Simulation summary

Within r²SCAN+rVV10, the reaction HfCp2Me2 → Hf(C5H5)2Me* + Me* (HfCp2Me2 = bis(cyclopentadienyl)dimethylhafnium) on clean Pt(111) surface (1.07 nm² of surface per supercell) (remark: its electronic state is in doubt) is found to have a Hf–C separation at the saddle point for the bond that breaks of 3.34 Å and a TS imaginary frequency (lower bound) of 334 cm^-1.
Within r²SCAN+rVV10, the reaction Hf(MeCp)2Me(OMe) → Hf(MeCp)2(OMe)* + Me* (Hf(MeCp)2Me(OMe) = methoxo(methyl)bis(methylcyclopentadienyl)hafnium) on clean Mo(110) surface (1.12 nm² of surface per supercell) is found to have a Hf–C separation at the saddle point for the bond that breaks of 2.62 Å and a TS imaginary frequency (lower bound) of 268 cm^-1.